Calculated properties

Mg3Cu2 (space group P4_2/mnm), (3 1 0) facet | r²SCAN | specific surface energy 1.1 J m-2
HfIn (space group Cmcm), (0 0 1) facet | GGA-PBEsol | specific surface energy 1.4 J m-2
Ca48HfAl17 (space group P-1), (001) surface | r²SCAN | specific surface energy 0.6 J m-2
Ti2GaGe3 (space group Pmma), (1 1 3) facet | r²SCAN | specific surface energy 1.3 J m-2